Computed values

We ran ωB97X-D3(BJ) on the transition state of the gas-phase reaction Hf(CH3)2Cp2 + Si(NH2)4 → Hf(CH3)2(NH2)Cp + Si(NH2)3(cyclo[CHCHCHCHCH]) (singlet path; second reactant: a molecular model of an amino group; surface modeled: silicon nitride) (remark: another of the model's groups binds in the highest saddle, which may lie too low) and found that its bond-breaking Hf···C distance is 2.88 Å, its Mayer bond order (MBO) of the Hf–C bond being broken is 0.27, its bond-breaking Si···N distance is 1.79 Å, its Mayer bond order (MBO) of the Si–N bond being broken is 0.94, its incipient Hf–N bond distance is 2.34 Å and its Hf–N Mayer bond order (forming bond) is 0.50.
We ran ωB97X-D3(BJ) on the transition state of the gas-phase reaction HfCp2Cl2 + cyclo[OSiH2OSiH2] → Hf(OSiH2OSiH2(cyclo[CHCHCHCHCH]))CpCl2 (singlet path; second reactant: a molecular model of a siloxane ring of two Si; surface modeled: silica) and found that its bond-breaking Hf···C distance is 2.49 Å, its Mayer bond order (MBO) of the Hf–C bond being broken is 0.78, its bond-breaking Si···O distance is 1.89 Å, its Mayer bond order (MBO) of the Si–O bond being broken is 0.58, its incipient Hf–O bond distance is 2.11 Å and its Hf–O Mayer bond order (forming bond) is 0.59.
When the product complex of the gas-phase reaction Hf(CH3O)(MeCp)2(CH3) + Si(NH2)4 → Hf(CH3O)(MeCp)(CH3)(NH2) + Si(NH2)3(cyclo[C(CH3)CHCHCHCH]) (singlet; second reactant: a molecular model of an amino group; surface modeled: silicon nitride) is calculated with ωB97X-D3(BJ), the length of the Hf–C bond that is cleaved in the reaction is 4.33 Å, the Mayer bond index of the Hf-C bond that the reaction cleaves is 0.00, the length of the Si–N bond that is cleaved in the reaction is 1.96 Å, the Mayer bond index of the Si-N bond that the reaction cleaves is 0.79, the Hf–N distance (bond formed in the reaction) is 2.31 Å and the Hf–N Mayer BO (bond made in the reaction) is 0.55.